First-principles data

[PET-MAD-S 1.6 (machine-learned potential)] Li2SrCaMg2Si2N6 (space group C2): formation energy from the elements = -1.20 eV per atom
[PBEsol] Ba3InGaSn2 (space group Imm2): density of states N(E) averaged over approximately EF ± 0.4 eV = 0.472 states/eV per atom
[r²SCAN+SOC] BaMgAg (space group I4/mmm): formation energy from the elements = -0.18 eV per atom
[WC] tetragonal MoCuAl4 (space group P4/mmm, No. 123): density of states N(E) averaged over approximately EF ± 0.4 eV = 0.513 states/eV per atom
[r2SCAN] trigonal SrRu2O6 (space group P-31m, No. 162), Al_O, 5.56% Al substitution: theoretical ε(lowest unoccupied) − ε(highest occupied) = 0.000 eV
[mBJ] monoclinic AlBiTaNbO8 (space group P2, No. 3): harmonic mean of the directional hole effective masses = 1.140 m_e, median photon energy hν for optical transitions = 7.782 eV
[PBEsol] (11-20) hexagonal LaHfAu2Ga2 surface (space group P-6m2, No. 187), 4.4 Å thick layer: WF = 4.18 eV
[r2SCAN] Cs5CuBi2 (space group R-3m): formation energy from the elements = -0.43 eV per atom
[r²SCAN+D3(BJ)] Sb4S3Te3 (space group P2/m), sheet, 2 layers: mean distance to the closest neighbouring atom = 2.735 angstrom, thickness excluding van der Waals radii = 17.92 angstrom, average spacing between neighboring layers = 10.28 angstrom
[PBEsol] SrAgZnSi2 (space group I-4m2), (100) surface, 6.4 Å film: theoretical electronic band gap = 0.00 eV
[r2SCAN] (110) cubic K2YO6I surface (space group Fm-3m, No. 225), 8.7 Å thick layer: surface formation energy = 1.33 J/m^2
[PBEsol] cubic Ti3Cu (space group Pm-3n, No. 223), V_Ti (q = 0), supercell of 32 atoms: density of states N(E) averaged over approximately EF ± 0.4 eV = 1.257 states/eV per atom
[r2SCAN] orthorhombic NaCa2TlI6 (space group Amm2, No. 38), Se_I (site 1 of 4), 1/18 substitution: length of lattice vector a = 11.51 angstrom, lattice parameter b = 4.504 angstrom, cell length c = 14.85 angstrom, average distance from the dopant site to its 4 nearest neighbors = 2.988 angstrom, lattice volume change on a per-atom basis = -1.563 %
[LDA] tetragonal GaAl6As7 (space group I-4m2, No. 119): theoretical max. energy gap near EF = 1.337 eV, theoretical ε(lowest unoccupied) − ε(highest occupied) = 1.337 eV
[HSE06] (010) orthorhombic GdSeO3Cl surface (space group Pnma, No. 62), 10.5 Å thick layer (remark: doubtful: it includes the strain energy of another functional's geometry): surface formation energy = 0.37 J/m^2
[PBEsol+D3] hexagonal Mg3AlB8 (space group P6/mmm, No. 191), Al_Mg (q = 0) (site 1 of 2), 48-atom host supercell, chemical potentials taken from the elemental phases (remark: doubtful: it includes the strain energy of another functional's geometry): formation energy E_f = -0.08 eV
[PBEsol+DMFT] FeIr2Pt (space group I-4m2), (100) surface, 5.7 Å film: theoretical electronic band gap = 0.00 eV
[HSE06] trigonal CsK2Br3 (space group P-3m1, No. 164), S_Br (next to 6 K), 1/12 substitution (remark: doubtful): max. atomic spin moment ms = 0.873 Bohr magnetons
[N12] (100) monoclinic In2Al3N5 surface (space group C2, No. 5), 14.6 Å thick layer: VBM depth below vacuum = 3.80 eV
[MS1] tetragonal CaCo2Sn2 (space group I4/mmm, No. 139): density of states N(E) averaged over approximately EF ± 0.2 eV = 0.378 states/eV per atom
[HSE06] (101) tetragonal Nb3Si2 surface (space group P4/mbm, No. 127), 7.7 Å thick layer: theoretical electronic band gap = 0.00 eV
[WC] trigonal SrBi2O6 (space group P-31m, No. 162), vanadium replacing Bi, 1/6 substitution (remark: doubtful: it includes the strain energy of another functional's geometry): substitution energy E_sub = -4.75 eV
[PBEsol] Ca2YO3 (space group C2/m): V/N = 13.4 Å³ per atom
[r²SCAN+D3(BJ)] triclinic ZrSnS2Se2 (space group P-1, No. 2): length of lattice vector a = 3.729 angstrom, lattice parameter b = 6.560 angstrom, cell length c = 12.65 angstrom
[r2SCAN] rhombohedral Ta2PtAl3 (space group R-3m, No. 166), V_Pt (q = 0), supercell of 24 atoms: density of states N(E) averaged over approximately EF ± 0.4 eV = 0.475 states/eV per atom
[r²SCAN+SOC] orthorhombic WAlO4 (space group Cmmm, No. 65), Lu_W, 25% Lu substitution: density of states N(E) averaged over approximately EF ± 0.4 eV = 0.129 states/eV per atom
[HSE06] trigonal Cd2HgSSe2 (space group P3m1, No. 156): theoretical Eg^dir = 0.849 eV, harmonic mean of the directional hole effective masses = 0.209 m_e
[LDA] (100) tetragonal Zr3Al2 surface (space group P42/mnm, No. 136), 15.2 Å thick layer: WF = 3.86 eV
[PBEsol] 4H-carborundum, Mn_Si (site 2 of 2), 1/16 substitution: cell spin magnetic moment = 2.999 Bohr magnetons, max. atomic spin moment ms = 2.622 Bohr magnetons
[DD-PBE0] ramsdellite titania, Ca_Ti, 25% Ca substitution (remark: doubtful): theoretical max. energy gap near EF = 1.917 eV; vs measured: undoped TiO2 (tetragonal): band gap = 3.05 eV
[PET-OMat-S (machine-learned potential)] CdZn5SSe5 (space group P3m1), neutral Se vacancy (site 5 of 5), 36-atom cell, from the pure elements: formation energy E_f = 3.21 eV
[HSE06] monoclinic Pt4In (space group C2/c, No. 15), Zn_In, 1/6 substitution: density of states N(E) averaged over approximately EF ± 0.4 eV = 0.460 states/eV per atom